Calculated properties

According to r2SCAN meta-GGA, Fe₆Cr₂MoMn₃ (space group Immm, no. 71) (remark: doubtful) has a mixing energy relative to Fe₂CrMn and Fe₂MoMn in the Fm3̄m structure of 3.781 meV/atom, a polycrystalline Poisson's ratio ν (Hill average) of 0.347, a vL (polycrystal) of 4.410 km s⁻¹, an isotropic aggregate VS of 2.137 km s⁻¹ and a Debye temperature derived from elastic moduli of 308.6 K.